First-principles data

Calculations on In2NSb (P3m1, trigonal) (fixed In2NAs cell) with r2SCAN yield a theoretical band gap of 0.00 eV.